Computed values

At the r2SCAN+rVV10 level, the reaction O-H* + Si(NCO)4 → O-Si(NCO)3* + HNCO on a-SiO2 (4.1 OH/nm²) (1.45 nm² cell) (remark: one patch of a glass that a learned potential made; the slab has a lower form) shows a Bader atomic charge of the Si atom taking part in the reaction, at the transition state of 3.31 e and a Bader atomic charge of the N atom taking part in the reaction, at the transition state of -1.65 e.